formula; space group; functional; result; experiment
tungsten trioxide; Pbcm; HSE; ΔEf -2.1 eV atom⁻¹; WO3 (P21/c): formation enthalpy -199 kcal/mol
Au₂BaBAs; I4mm; HSE; atomic volume 24 Å³/atom; -
γ-magnesium orthogermanate; -; GGA-PBEsol; maximum zone-centre phonon frequency ω_max of the modelled cell 742.9 cm⁻¹; -
IrRh2Si2; C2/m; vdW-DF3-opt2; density of states within about 0.4 eV of the Fermi energy 0.252 states/eV per atom; -